Calculations on an N atom (bonded to 2 H and Si, and to Cu of the surface) of intact adsorbed SiMe3(NH2) on pristine copper (111) substrate (θ = 1.14 nm⁻²) with r²SCAN ΔSCF on r²SCAN+rVV10 geometries (remark: its lab check passed, but had no case like this) yield a N 1s core-level binding energy (CLBE, Fermi-level reference, aligned to one measured peak) of 398.91 eV.
Calculations on a surface N atom (bonded to 2 Si, and to Ta of the adsorbate; 0.2 Å below the adsorbate-free surface's top heavy atom) beside intact adsorbed TaCl5 on clean β-Si$_{3}$N$_{4}$(0001) slab (θ = 0.67 nm⁻²) with r²SCAN ΔSCF on r²SCAN+rVV10 geometries (remark: its lab check passed, but had no case like this; the surface is metastable, as it has a lower form; partly dissociated, with a bond stretched by over 18%; less sure, as electrons probably drifted into a level that the hole pulls down) yield a N 1s core ionization energy (relative to the vacuum level of the surface with no adsorbate, calibrated using one experimental peak) of 403.51 eV, a N 1s binding energy shift relative to the substrate peak of 0.87 eV and a final-state contribution to the N 1s core-level shift relative to the substrate peak of -0.55 eV.
Calculations on an N atom (in C7H12NOZr; bonded to 2 C and Zr, and to Hf of the surface) of the adsorbed product of the step O-Zr(C5H5)(NMe2)2* + H2O → O-Zr(C5H5)(NMe2)(OH)* + HNMe2 (earlier: ZrCp(NMe2)3 binds at O-H and loses NMe2 as HNMe2) on hydroxylated m-HfO$_{2}$($\bar{1}$11) with terminal and bridging OH coverages of 2.3 and 2.3 nm⁻² (θ = 0.76 nm⁻²) with PBEsol ΔSCF on r²SCAN+rVV10 geometries (remark: its lab check passed, but had no case like this; the product may have lower forms) yield a N 1s core ionization energy (relative to the vacuum level of the surface with no adsorbate, calibrated using one experimental peak) of 403.23 eV.
With HSE06 ΔSCF on r²SCAN+rVV10 geometries, we obtain for an N atom (bonded to 2 C and Zr, and to Si of the surface; one of 2 alike) of intact adsorbed Zr(NEtMe)4 on bare Si(100) p(2×2) surface with tilted dimers (θ = 0.42 nm⁻²) (remark: its lab check passed, but had no case like this; partly dissociated, with a bond stretched by over 18%) a N 1s core ionization energy (relative to the vacuum level of the surface with no adsorbate, calibrated using one experimental peak) of 404.16 eV.